We ran AMSET without the carriers' screening of phonons (r2SCAN's bands fitted to HSE06's, with spin-orbit coupling) on ZrSnTe3 in Pnma and found that its ratio of POP to total scattering rate for holes in the pristine crystal at T = 600 K is 92 %, its best-to-worst-axis S²σ ratio at 600 K from AMSET, at the hole concentration that maximises the best-axis S²σ is 558.1, its p-type PF_max (AMSET, best axis, 600 K) is 28.7 μW/(cm K²), its electrical conductivity σ computed with AMSET for 10¹⁹ cm⁻³ hole doping at 600 K is 21 S/cm and its μp from AMSET at 600 K and 10¹⁹ holes/cm³ is 12 cm2/V·s.
We ran AMSET without the carriers' screening of phonons (r2SCAN's bands fitted to HSE06's, with spin-orbit coupling) on K2InGaSn4 in Cc (temperature: 600, bands: hse06, carriers: holes, doping: 19) and found that its ratio of POP to total scattering rate for holes in the pristine crystal at T = 600 K is 69 %, its inverse hole lifetime due to polar phonons in the impurity-free crystal at 600 K is 16.7 per ps and its Seebeck coefficient calculated with AMSET at 600 K and a hole concentration of 10¹⁹ cm⁻³ is 341 μV/K.
When Ga2Te5 in I4/m (temperature: 600, carriers: holes, doping: 19) is calculated with r²SCAN, the ratio of POP to total scattering rate for holes in the pristine crystal at T = 600 K is 87 %, the inverse hole lifetime due to polar phonons in the impurity-free crystal at 600 K is 132.5 per ps, the electrical conductivity σ computed with AMSET for 10¹⁹ cm⁻³ hole doping at 600 K is 30 S/cm, the deformation potential constant for holes is 1.8 eV and the optical dielectric constant (AMSET input) is 13.1.
When rhombohedral GST124 (temperature: 600, bands: hse06, carriers: holes, doping: 19) is calculated with AMSET without the carriers' screening of phonons (r2SCAN's bands fitted to HSE06's, with spin-orbit coupling), the ratio of POP to total scattering rate for holes in the pristine crystal at T = 600 K is 88 %, the inverse hole lifetime due to polar phonons in the impurity-free crystal at 600 K is 60.3 per ps and the Seebeck coefficient calculated with AMSET at 600 K and a hole concentration of 10¹⁹ cm⁻³ is 258 μV/K.
We ran AMSET without the carriers' screening of phonons (r2SCAN's bands fitted to HSE06's, with spin-orbit coupling) on Ra2HgSn in Fm-3m (temperature: 600, bands: hse06, carriers: holes, doping: 19) and found that its ratio of POP to total scattering rate for holes in the pristine crystal at T = 600 K is 82 %, its inverse hole lifetime due to polar phonons in the impurity-free crystal at 600 K is 57.2 per ps, its electrical conductivity σ computed with AMSET for 10¹⁹ cm⁻³ hole doping at 600 K is 344 S/cm and its Seebeck coefficient calculated with AMSET at 600 K and a hole concentration of 10¹⁹ cm⁻³ is -198 μV/K.
When Cu2InBSe4 in I-4 is calculated with AMSET without the carriers' screening of phonons (r2SCAN's bands fitted to HSE06's, with spin-orbit coupling), the ratio of POP to total scattering rate for holes in the pristine crystal at T = 600 K is 95 %, the best-to-worst-axis S²σ ratio at 600 K from AMSET, at the hole concentration that maximises the best-axis S²σ is 1.4, the p-type PF_max (AMSET, best axis, 600 K) is 25.5 μW/(cm K²), the electrical conductivity σ computed with AMSET for 10¹⁹ cm⁻³ hole doping at 600 K is 27 S/cm and the μp from AMSET at 600 K and 10¹⁹ holes/cm³ is 17 cm2/V·s.
We ran AMSET without the carriers' screening of phonons (r2SCAN's bands fitted to HSE06's, with spin-orbit coupling) on GaGe2SbTe6 in R3 (temperature: 600, bands: hse06, carriers: holes, doping: 19) and found that its ratio of POP to total scattering rate for holes in the pristine crystal at T = 600 K is 84 %, its inverse hole lifetime due to polar phonons in the impurity-free crystal at 600 K is 124.6 per ps, its electrical conductivity σ computed with AMSET for 10¹⁹ cm⁻³ hole doping at 600 K is 21 S/cm and its Seebeck coefficient calculated with AMSET at 600 K and a hole concentration of 10¹⁹ cm⁻³ is 480 μV/K.
We ran AMSET without the carriers' screening of phonons (r2SCAN's bands fitted to HSE06's, with spin-orbit coupling) on Cd4Te3S in Pmm2 and found that its ratio of POP to total scattering rate for holes in the pristine crystal at T = 600 K is 92 %, its best-to-worst-axis S²σ ratio at 600 K from AMSET, at the hole concentration that maximises the best-axis S²σ is 4.5, its p-type PF_max (AMSET, best axis, 600 K) is 11.5 μW/(cm K²), its electrical conductivity σ computed with AMSET for 10¹⁹ cm⁻³ hole doping at 600 K is 24 S/cm and its μp from AMSET at 600 K and 10¹⁹ holes/cm³ is 15 cm2/V·s.
We ran AMSET without the carriers' screening of phonons (r2SCAN's bands fitted to HSE06's, with spin-orbit coupling) on LiZr2RhIrCuSn2 in R3m and found that its ratio of POP to total scattering rate for holes in the pristine crystal at T = 600 K is 95 %, its best-to-worst-axis S²σ ratio at 600 K from AMSET, at the hole concentration that maximises the best-axis S²σ is 1.1, its p-type PF_max (AMSET, best axis, 600 K) is 44.0 μW/(cm K²), its electrical conductivity σ computed with AMSET for 10¹⁹ cm⁻³ hole doping at 600 K is 20 S/cm and its μp from AMSET at 600 K and 10¹⁹ holes/cm³ is 12 cm2/V·s.
When InGe2SbTe6 in R3 (temperature: 600, bands: hse06, carriers: holes, doping: 19) is calculated with AMSET without the carriers' screening of phonons (r2SCAN's bands fitted to HSE06's, with spin-orbit coupling), the ratio of POP to total scattering rate for holes in the pristine crystal at T = 600 K is 87 %, the inverse hole lifetime due to polar phonons in the impurity-free crystal at 600 K is 161.2 per ps, the electrical conductivity σ computed with AMSET for 10¹⁹ cm⁻³ hole doping at 600 K is 15 S/cm and the Seebeck coefficient calculated with AMSET at 600 K and a hole concentration of 10¹⁹ cm⁻³ is 474 μV/K.